Simulation summary

SiC (polytype 4H, P63mc) with 3.8×10²⁰ cm⁻³ of B impurities at 0.781% occupancy of the Si sublattice (periodic array of neutral dopants, site beside 4 C (hexagonal), at the undoped r2SCAN lattice, site symmetry 3m) was studied in r²SCAN (remark: not checked against measurements; another form is close in energy, and other methods may prefer it), where its mean nearest-neighbor distance of B equals 1.770 Å, its shortest nearest-neighbor distance of B equals 1.760 Å, its longest nearest-neighbor distance of B equals 1.773 Å, its displacement of B from the lattice site equals 0.01 Å, its mean nearest-neighbor distance of the replaced atom in the undoped host equals 1.888 Å and its mean linear lattice strain if the cell were freed equals -0.079 %.